bare Ni(111) surface, ordered monolayer of the phosphonic acid C11H23O3P (R-PO(OH)2 → RPO3H* + ½ H2, R = undec-10-enyl), areal density 3.85 nm⁻², 1-molecule supercell
functional: optB88-vdW on rev-vdW-DF2 geometries
remark: this kind of calculation missed its lab check; such changes were mostly too negative; noisy by about 0.05 eV
overlayer-induced change in work function ΔW: -0.83 eV

hydrogen-terminated germanium (100) 2×1 surface with one hydrogen atom on every dimer atom, ordered monolayer of the alkene C9H10 (Ge-H* + R-CH=CH2 → Ge-CH2CH2R*, R = benzyl), areal density 3.13 nm⁻², 2-molecule supercell
functional: optB88-vdW on rev-vdW-DF2 geometries
remark: this kind of calculation missed its lab check; such changes were mostly too negative
coating-induced work function change Δφ from the vacuum level shift under flat-band conditions: -0.67 eV

bare Rh(111) surface, ordered monolayer of the carboxylic acid C11H5F17O2 (R-COOH → RCOO* + ½ H2, R = 1H,1H,2H,2H-perfluorodecyl), areal density 2.68 nm⁻², 1-molecule supercell
functional: r2SCAN+rVV10 on rev-vdW-DF2 geometries
remark: this kind of calculation missed its lab check; such changes were mostly too negative
overlayer-induced change in work function ΔW: -0.81 eV

bare Al(111), ordered monolayer of the phosphonic acid C12H11O3P (R-PO(OH)2 → RPO3H* + ½ H2, R = biphenyl-4-yl), 4.84 molecules per nm², 2 per cell
functional: optB88-vdW on rev-vdW-DF2 geometries
remark: this kind of calculation missed its lab check; such changes were mostly too negative; noisy by about 0.05 eV; a thicker slab binds a little more weakly
overlayer-induced change in work function ΔW: -2.05 eV

bare (110) surface of RuAl, ordered monolayer of the alcohol C10H5F17O (R-OH → RO* + ½ H2, R = 1H,1H,2H,2H-perfluorodecyl), areal density 3.19 nm⁻², 2-molecule supercell
functional: rev-vdW-DF2
remark: this kind of calculation missed its lab check; r2SCAN+rVV10's magnetism here may be an artefact; such changes were mostly too negative
overlayer-induced change in work function ΔW: -0.12 eV

bare Pt(111) surface, ordered monolayer of the phosphonic acid C10H6F17O3P (R-PO(OH)2 → RPO3* + H2, R = 1H,1H,2H,2H-perfluorodecyl), areal density 2.5 nm⁻², 1-molecule supercell
functional: optB88-vdW on rev-vdW-DF2 geometries
remark: this kind of calculation missed its lab check; such changes were mostly too negative; noisy by about 0.05 eV
overlayer-induced change in work function ΔW: 0.44 eV

bare (100) surface of ZrN, ordered monolayer of the carboxylic acid C5H10O2 (R-COOH → RCOO* + ½ H2, R = butyl), areal density 3.82 nm⁻², 2-molecule supercell
functional: optB88-vdW on rev-vdW-DF2 geometries
remark: this kind of calculation missed its lab check; such changes were mostly too negative; noisy by about 0.05 eV
overlayer-induced change in work function ΔW: 0.21 eV

bare hexagonal La2O3(0001), ordered monolayer of the amine C6H7N (R-NH2 → RNH2*, R = phenyl), 4.99 molecules per nm², 2 per cell
functional: optB88-vdW on rev-vdW-DF2 geometries
remark: this kind of calculation missed its lab check; such changes were mostly too negative
coating-induced work function change Δφ from the vacuum level shift under flat-band conditions: -0.39 eV

bare Ir(111) surface, ordered monolayer of the sulfonic acid C18H38O3S (R-SO3H → RSO3* + ½ H2, R = octadecyl), areal density 3.93 nm⁻², 1-molecule supercell
functional: rev-vdW-DF2
remark: this kind of calculation missed its lab check; such changes were mostly too negative
overlayer-induced change in work function ΔW: -0.46 eV

bare MgO(100), ordered monolayer of the phosphonic acid C10H6F17O3P (R-PO(OH)2 → RPO3H* + H*, R = 1H,1H,2H,2H-perfluorodecyl, H* on a surface anion), 3.25 molecules per nm², 2 per cell
functional: r2SCAN+rVV10 on rev-vdW-DF2 geometries
remark: this kind of calculation missed its lab check; such changes were mostly too negative
coating-induced work function change Δφ from the vacuum level shift under flat-band conditions: 2.73 eV

bare Ta(110) surface, ordered monolayer of the phosphonic acid C4H11O3P (R-PO(OH)2 → RPO3* + H2, R = butyl), areal density 4.35 nm⁻², 1-molecule supercell
functional: BEEF-vdW on rev-vdW-DF2 geometries
remark: this kind of calculation missed its lab check; such changes were mostly too negative
overlayer-induced change in work function ΔW: -2.04 eV

clean monoclinic WO<sub>3</sub>(001), ordered monolayer of the thiol C11H25NS (R-SH → RS* + H*, R = 11-aminoundecyl, H* on a surface anion), areal density 1.84 nm⁻², 1-molecule supercell
functional: rev-vdW-DF2
remark: this kind of calculation missed its lab check; such changes were mostly too negative; protons moved, so the layer isn't quite the equation's product
coating-induced work function change Δφ from the vacuum level shift under flat-band conditions: -1.62 eV

uncoated rutile-phase TiO<sub>2</sub>(110), ordered monolayer of the carboxylic acid C12H25NO2 (R-COOH → RCOO* + H*, R = 11-aminoundecyl, H* on a surface anion), areal density 5.23 nm⁻², 2-molecule supercell
functional: optB88-vdW on rev-vdW-DF2 geometries
remark: this kind of calculation missed its lab check; sensitive to the slab's thickness; such changes were mostly too negative; not every molecule is bonded to the surface; protons moved, so the layer isn't quite the equation's product
coating-induced work function change Δφ from the vacuum level shift under flat-band conditions: -2.15 eV

clean monoclinic ZrO<sub>2</sub>(001), ordered monolayer of the phosphonic acid C12H27O3P (R-PO(OH)2 → RPO3H* + H*, R = dodecyl, H* on a surface anion), areal density 3.73 nm⁻², 1-molecule supercell
functional: r2SCAN+rVV10 on rev-vdW-DF2 geometries
remark: this kind of calculation missed its lab check; such changes were mostly too negative; the surface may rebuild to a lower form; includes a rearrangement of the surface
coating-induced work function change Δφ from the vacuum level shift under flat-band conditions: -1.27 eV

uncoated rutile-phase GeO<sub>2</sub>(110), ordered monolayer of C6H6O (R-OH → RO* + H*, R = phenyl, H* on a surface anion), areal density 2.8 nm⁻², 1-molecule supercell
functional: optB88-vdW on rev-vdW-DF2 geometries
remark: this kind of calculation missed its lab check; sensitive to the slab's thickness; such changes were mostly too negative
coating-induced work function change Δφ from the vacuum level shift under flat-band conditions: -1.17 eV

clean β-Ga<sub>2</sub>O<sub>3</sub>(010), ordered monolayer of the sulfonic acid C18H38O3S (R-SO3H → RSO3* + H*, R = octadecyl, H* on a surface anion), areal density 2.91 nm⁻², 2-molecule supercell
functional: optB88-vdW on rev-vdW-DF2 geometries
remark: this kind of calculation missed its lab check; such changes were mostly too negative
coating-induced work function change Δφ from the vacuum level shift under flat-band conditions: -0.46 eV

bare Ti(0001) surface, ordered monolayer of the carboxylic acid C11H5F17O2 (R-COOH → RCOO* + ½ H2, R = 1H,1H,2H,2H-perfluorodecyl), areal density 2.25 nm⁻², 1-molecule supercell
functional: r2SCAN+rVV10 on rev-vdW-DF2 geometries
remark: this kind of calculation missed its lab check; r2SCAN+rVV10's magnetism here may be an artefact; such changes were mostly too negative; a carboxylate has bent over, and binds through its carbon too; without spin, though the layer may be magnetic
overlayer-induced change in work function ΔW: -1.15 eV

bare β-Mo<sub>2</sub>N-type tetragonal W<sub>2</sub>N(001), ordered monolayer of the amine C6H7N (R-NH2 → RNH2*, R = phenyl), areal density 3.64 nm⁻², 2-molecule supercell
functional: rev-vdW-DF2
remark: this kind of calculation missed its lab check; such changes were mostly too negative; a ring has leant over, and binds through its carbons
overlayer-induced change in work function ΔW: -1.98 eV

bare Cu(110) surface, ordered monolayer of the amine C18H39N (R-NH2 → RNH2*, R = octadecyl), areal density 4.46 nm⁻², 2-molecule supercell
functional: r2SCAN+rVV10 on rev-vdW-DF2 geometries
remark: this kind of calculation missed its lab check; such changes were mostly too negative; a thicker slab binds a little more weakly
overlayer-induced change in work function ΔW: -2.56 eV

(0001) face of 4H-SiC fully covered with OH, one on each surface Si atom, ordered monolayer of the silanetriol C11H27NO3Si (O-H* + R-Si(OH)3 → O-Si(OH)2R* + H2O, R = 11-aminoundecyl), areal density 3.49 nm⁻², 2-molecule supercell
functional: r2SCAN+rVV10 on rev-vdW-DF2 geometries
remark: this kind of calculation missed its lab check; on the hexagonally stacked one of this polytype's two terraces; such changes were mostly too negative; the silanes aren't cross-linked; the uncoated slab has two close forms, which differ in work function
coating-induced work function change Δφ from the vacuum level shift under flat-band conditions: 0.32 eV

clean wurtzite ZnO(10-10) slab, ordered monolayer of the amine C12H27N (R-NH2 → RNH2*, R = dodecyl), areal density 4.47 nm⁻², 3-molecule supercell
functional: optB88-vdW on rev-vdW-DF2 geometries
remark: this kind of calculation missed its lab check; such changes were mostly too negative
coating-induced work function change Δφ from the vacuum level shift under flat-band conditions: -2.63 eV